Simulation summary

[r²SCAN + Landauer transport] solute hydrogen at the asymmetric Σ75 (3 -4 0)/(2 -11 10) interface between two body-centred cubic molybdenum grains misoriented by 52.2°, most stable arrangement found, 2.69 solute atoms per nm² (remark: this method missed its lab check on pure metals' clean boundaries): solute-induced increase in specific grain boundary resistance = 0.025 fΩ m², RA = 0.969 fΩ m², mean electron reflectance with the (3 -4 0) grain as the incident side = 53.7 %, mean electron reflectance with the (2 -11 10) grain as the incident side = 52.9 %, areal Landauer conductance = 0.5500 ×10¹⁵ S/m²